## CsOs2O6 (I41/amd), N substituting for O, 1 in 24
DFT (PBE) results
remark: doubtful: the average over energy may be far from the value at the Fermi level itself, and can even change the other way
D(E) averaged from about 0.4 eV below to about 0.4 eV above EF: 0.533 states/eV per atom

## TiVSiGe (Pm), under -0.8% of biaxial strain in the (010) plane (on the ordered crystal's own axes)
DFT (r2SCAN) results
D(E) averaged from about 0.4 eV below to about 0.4 eV above EF: 0.616 states/eV per atom

## TiSiGe (F222), Nb_Ti (next to 4 Ge and 6 Si), 12.5% Nb-doped
DFT (PBE) results
D(E) averaged from about 0.4 eV below to about 0.4 eV above EF: 0.338 states/eV per atom

## MoN (P6₃/mmc)
DFT (PBEsol) results
D(E) averaged from about 0.4 eV below to about 0.4 eV above EF: 0.423 states/eV per atom

## CuCoAl₂ (P4/mmm), neutral Cu_Al, 32-atom supercell
DFT-LDA results
D(E) averaged from about 0.4 eV below to about 0.4 eV above EF: 0.446 states/eV per atom

## SnPt₂Se₆ (P3̄m1), Sb_Se (site 2 of 3), 4.17% Sb-doped
optB88-vdW results
D(E) averaged from about 0.4 eV below to about 0.4 eV above EF: 0.222 states/eV per atom

## NiAs-type NiTe (P6₃/mmc), with +0.5% equibiaxial strain applied parallel to (0001)
DFT (PBEsol) results
D(E) averaged from about 0.4 eV below to about 0.4 eV above EF: 0.620 states/eV per atom

## α-Ti, Mg_Ti, 6.25% Mg-doped
WC results
D(E) averaged from about 0.4 eV below to about 0.4 eV above EF: 1.263 states/eV per atom